At the rev-vdW-DF2//r2SCAN+rVV10 level, the reaction MoCl5 → MoCl4* + Cl* at a full inhibitor layer of acetylacetone (enol) (bound by Hacac → C5H7O2* + ½ H2; 2.7 per nm²) on bare W(110) (1.48 nm² cell) (remark: not checked against measurements; other bonds change too; the inhibitors move aside, over an unknown barrier) shows a reaction energy to the adsorbed products, relative to the separated reactants of -1.28 eV.
At the HSE06-D3(BJ)//r2SCAN+rVV10 level, the reaction Ru(tmm)(CO)3 → Ru(tmm)(CO)2* + CO (Ru(tmm)(CO)3 = tricarbonyl(trimethylenemethane)ruthenium) at a full inhibitor layer of bis(dimethylamino)dimethylsilane (bound by SiMe2(NMe2)2 + H* → SiC4H12N* + C2H7N; 0.7 per nm²) on SiOCH model surface of methylated a-SiO₂ (2.8 Si-CH₃/nm², 1.4 OH/nm²) (1.45 nm² cell) (remark: not checked against measurements; one patch of a glass that a learned potential made; the slab may have a lower form) shows an overall reaction energy, separated reactants to separated products of 1.28 eV.
According to r2SCAN+rVV10//rev-vdW-DF2, HfCl₂(a) → HfCl(a) + Cl(a) on HfN(100)-Hf/N (remark: this method puts whole depositions too far uphill; the program warned about an electronic state) has a reaction energy with each species adsorbed separately of 0.82 eV.
According to RPBE//rev-vdW-DF2, the CH₂N(C)CH₂* → CH₂NC* + CH₂* reaction on nickel-terminated δ-Ni₂Si(100) (axes b < a < c) (remark: not checked against measurements) has a reaction energy with each species adsorbed separately of -0.62 eV.